First-principles data

Calculations on Ca1 In15 Mg4 (P4/mmm) with DFT-r2SCAN yield a hyperbolic bandwidth of 0.00 eV and a ⟨ε_2^inter⟩ (800–2500 nm) of 89.
With DFT-r2SCAN, we obtain for Sr2Au4GaSi3 (P-4m2) a hyperbolic bandwidth of 0.00 eV and a ⟨ε_2^inter⟩ (800–2500 nm) of 23.
Calculations on Sr2ScPt4Sn3 (P-4m2) with DFT-r2SCAN yield a hyperbolic bandwidth of 0.00 eV and a ⟨ε_2^inter⟩ (800–2500 nm) of 36.
With DFT-r2SCAN, we obtain for Ag1 Ba1 P1 Ru1 (P4/nmm) a hyperbolic bandwidth of 0.00 eV and a ⟨ε_2^inter⟩ (800–2500 nm) of 23.
Calculations on V6Rh12Zn (R-3) with DFT-r2SCAN yield a hyperbolic bandwidth of 0.00 eV and a ⟨ε_2^inter⟩ (800–2500 nm) of 81.
Calculations on N3 Ti4 (Cmmm) with DFT-r2SCAN yield a hyperbolic bandwidth of 0.00 eV and a ⟨ε_2^inter⟩ (800–2500 nm) of 32.
With DFT-r2SCAN, we obtain for Ge3 Ir2 Ni1 (R-3c) a hyperbolic bandwidth of 0.00 eV and a ⟨ε_2^inter⟩ (800–2500 nm) of 29.
With DFT-r2SCAN, we obtain for Ga1 Pd3 Sc2 (P-3m1) a hyperbolic bandwidth of 0.00 eV and a ⟨ε_2^inter⟩ (800–2500 nm) of 37.
With DFT-r2SCAN, we obtain for BaCaMg2Ag4 (R-3m) a hyperbolic bandwidth of 0.00 eV and a ⟨ε_2^inter⟩ (800–2500 nm) of 28.
Calculations on Mo4 Nb1 W1 (C2/m) with DFT-r2SCAN yield a hyperbolic bandwidth of 0.00 eV and a ⟨ε_2^inter⟩ (800–2500 nm) of 28.
Calculations on Hf1 Ni2 Zn3 (P6/mmm) with DFT-r2SCAN yield a hyperbolic bandwidth of 0.00 eV and a ⟨ε_2^inter⟩ (800–2500 nm) of 33.
With DFT-r2SCAN, we obtain for Ag1 Au2 Ba8 N1 (Cmmm) a hyperbolic bandwidth of 0.00 eV and a ⟨ε_2^inter⟩ (800–2500 nm) of 25.
Calculations on Sr2RhPtGa4 (Amm2) with DFT-r2SCAN yield a hyperbolic bandwidth of 0.00 eV and a ⟨ε_2^inter⟩ (800–2500 nm) of 32.
With DFT-r2SCAN, we obtain for Ag7 In1 Zn5 (Imm2) a hyperbolic bandwidth of 0.00 eV and a ⟨ε_2^inter⟩ (800–2500 nm) of 59.
With DFT-r2SCAN, we obtain for Cu2 La1 Zn1 (R-3m) a hyperbolic bandwidth of 0.00 eV and a ⟨ε_2^inter⟩ (800–2500 nm) of 34.
With DFT-r2SCAN, we obtain for Ag5 Ba1 In7 (Imm2) a hyperbolic bandwidth of 0.00 eV and a ⟨ε_2^inter⟩ (800–2500 nm) of 67.
With DFT-r2SCAN, we obtain for Au1 In2 La8 (C2/m) a hyperbolic bandwidth of 0.00 eV and a ⟨ε_2^inter⟩ (800–2500 nm) of 48.
With DFT-r2SCAN, we obtain for Ag3 Ca2 Sn2 (C2/m) a hyperbolic bandwidth of 0.00 eV and a ⟨ε_2^inter⟩ (800–2500 nm) of 27.
With r²SCAN+rVV10, we obtain for Ca4Ni3Bi8 (P-4m2) a hyperbolic bandwidth of 0.00 eV and a ⟨ε_2^inter⟩ (800–2500 nm) of 31.
Calculations on MnAuZn2 (I4/mmm) with DFT-r2SCAN yield a hyperbolic bandwidth of 0.00 eV and a ⟨ε_2^inter⟩ (800–2500 nm) of 13.
With DFT-r2SCAN, we obtain for Ca2RhC2 (P-3m1) a hyperbolic bandwidth of 0.00 eV and a ⟨ε_2^inter⟩ (800–2500 nm) of 8.0.
Calculations on Cu6 Si1 Zn1 (P-6m2) with DFT-r2SCAN yield a hyperbolic bandwidth of 0.00 eV and a ⟨ε_2^inter⟩ (800–2500 nm) of 46.
Calculations on Ca1 Cd1 Pb1 (P-62m) with DFT-r2SCAN yield a hyperbolic bandwidth of 0.00 eV and a ⟨ε_2^inter⟩ (800–2500 nm) of 22.
Calculations on Al1 La1 Mg11 (C2/m) with DFT-r2SCAN yield a hyperbolic bandwidth of 0.00 eV and a ⟨ε_2^inter⟩ (800–2500 nm) of 63.